Q: What does DFT-r2SCAN give for the (1 -2 1) surface of Mg3 Mo1 N4 (P-1, no. 2)?
A: The surface energy γ is 1.1 J/m².

Task: estimate the DFT-r2SCAN result for the (10-12) surface of C2 N7 Nb3 Zr6 (P-6m2, no. 187).
Answer: surface energy γ 2.3 J/m²

Q: What does DFT-r2SCAN give for the (2 0 1) surface of carbon dioxide-I?
A: The surface energy γ is 0.1 J/m².

Task: estimate the DFT-r2SCAN result for the (0 1 1) surface of Ca4 Ge5 O24 Sr4 Ti3 (P1, no. 1).
Answer: surface energy γ 1.4 J/m²

Q: What does DFT-r2SCAN give for the (1 0 1) surface of Ag1 As1 Au2 S4 (I-42m, no. 121)?
A: The surface energy γ is 0.0 J/m².

Task: estimate the r²SCAN+rVV10 result for the (1 0 0) surface of mercuric selenide (P42/mnm, no. 136).
Answer: surface energy γ 0.1 J/m²

Task: estimate the DFT-r2SCAN result for the (0 0 1) surface of Cu2 Rh1 Sr2 (Immm, no. 71).
Answer: surface energy γ 0.5 J/m²

Task: estimate the DFT-r2SCAN result for the (01-12) surface of C1 Cr6 N3 (R3, no. 146).
Answer: surface energy γ 1.7 J/m²

Task: estimate the DFT-r2SCAN result for the (101) surface of Mg3Sb2 (I41/acd) (remark: perhaps lowered by a distortion).
Answer: surface energy γ 0.6 J/m²

Task: estimate the DFT-r2SCAN result for the (110) surface of Sc6Ni8Pt8Si7 (Fm-3m).
Answer: surface energy γ 1.8 J/m²

Task: estimate the DFT-r2SCAN result for the (11-20) surface of Al2 Be3 C3 (P3m1, no. 156).
Answer: surface energy γ 1.9 J/m²

Task: estimate the DFT-r2SCAN result for the (013) surface of La2NiSi (Amm2) (no spin).
Answer: surface energy γ 1.0 J/m²

Task: estimate the DFT-r2SCAN result for the (11-20) surface of Co3 Ni1 U5 (P3m1, no. 156).
Answer: surface energy γ 1.8 J/m²

Q: What does DFT-r2SCAN give for the (1 1 1) surface of B2 Mn1 W2 (Cmmm, no. 65)?
A: The surface energy γ is 3.0 J/m².

Task: estimate the r²SCAN+rVV10 result for the (1 1 3) surface of CuAu-ordered GaSb0.5As0.5 (P-4m2, no. 115).
Answer: surface energy γ 0.8 J/m²

Q: What does DFT-PBEsol give for the (1 0 1) surface of Fe1 In6 Rh1 (Pmn21, no. 31)?
A: The surface energy γ is 1.0 J/m².

Task: estimate the r²SCAN+rVV10 result for the (11-20) surface of V3Tc3MnRu (R3m).
Answer: surface energy γ 3.3 J/m²

Q: What does DFT-r2SCAN give for the (1 0 5) surface of Al2 Fe2 Ge1 (I4/mmm, no. 139)?
A: The surface energy γ is 1.4 J/m².

Task: estimate the DFT-r2SCAN result for the (1 3 1) surface of Co3 Ga2 Ge1 (Cmmm, no. 65).
Answer: surface energy γ 1.3 J/m²

Q: What does r²SCAN+rVV10 give for the (0 0 1) surface of As2 S1 Se1 Te1 (Cc, no. 9)?
A: The surface energy γ is 0.2 J/m².

Q: What does DFT-r2SCAN give for the (11-21) surface of Cr2 Ir3 Ni1 (P-62m, no. 189)?
A: The surface energy γ is 2.6 J/m².

Q: What does r²SCAN+rVV10 give for the (1 0 0) surface of cobalt bromide (Pnnm, no. 58)?
A: The surface energy γ is 0.3 J/m².

Q: What does DFT-r2SCAN give for the (2 1 1) surface of cadmium polonide (F-43m, no. 216)?
A: The surface energy γ is 0.3 J/m².

Task: estimate the DFT-r2SCAN result for the (2 2 1) surface of nickel monophosphide (Cmc21, no. 36) (nonmagnetic calculation).
Answer: surface energy γ 1.1 J/m²